The initial uptake of tricarbonyl(trimethylenemethane)ruthenium after the inhibitor (dimethylamino)trimethylsilane (100 Pa; a layer with a one-molecule gap in each cell wherever it stays) on bare Co(0001) versus amorphous SiO2 with 4.1 OH per nm² (precursor at 10 Pa) was studied in transition-state theory on optB88-vdW//r²SCAN+rVV10 (no better than guessing on published processes) (remark: r2SCAN+rVV10 missed its lab check on sticking probabilities; first steps on ideal surfaces, not a film's selectivity; one patch of a glass that a learned potential made; the reference surface relaxed to a lower form; the slab has a lower form; this approach missed its lab check on selectivity; uptake on Co(0001) may be too high; uptake on SiO2 is rough), where its log10 of the uptake rate on Co(0001) over that on SiO2 (150 °C) equals 15.8. polar orthorhombic (Pca21) Hf0.5Zr0.5O2 with Ba on 3.12% of the cation sites and compensating vacancies on 1.56% of the O sites ((111) film at +2% biaxial strain, one quasi-random Zr16Hf15BaO63 cell) was studied in HSE06 on r²SCAN+rVV10 geometries (remark: not checked against measurements), where its calculated band gap (counting any defect levels) equals 5.37 eV.